Calculated properties

crystal; space group; method; compression modulus [GPa]
TiPt5Si; P4/mmm; GGA-PBEsol; 251
IrOsSbTeSeS; P21; r²SCAN+rVV10; 156
Cu5Ni4Mg9Sb9; I-4m2; r²SCAN+rVV10; 86
Co3HgSi4O11Cl2; Cm; r²SCAN+U+rVV10; 58